WC predicts that O4TiV (space group P-42_1m, tetragonal) (under uniaxial strain of -3% in the [001] direction, other dimensions fixed) has an average DOS within approximately ±0.4 eV of the Fermi level of 0.372 states/eV per atom, a spin polarization around the Fermi energy of 78.25 % and a largest single-site spin moment (m_max) of 0.839 μ_B.
DFT-LDA gives MoS4Te4W3 (space group Pm, monoclinic) an average DOS within approximately ±0.4 eV of the Fermi level of 0.325 states/eV per atom.
DFT (PBE) predicts that FeO6OsSr2 (space group I4/mmm, tetragonal) (remark: doubtful: the run may have ended in a false, metastable or unconverged electronic or spin state) has an average DOS within approximately ±0.4 eV of the Fermi level of 0.773 states/eV per atom, a spin polarization around the Fermi energy of 34.31 % and a largest single-site spin moment (m_max) of 1.172 μ_B.
rSCAN predicts that Ruddlesden–Popper O7Sr3V2 (under uniaxial strain of +2% in the [001] direction) has an average DOS within approximately ±0.4 eV of the Fermi level of 0.308 states/eV per atom.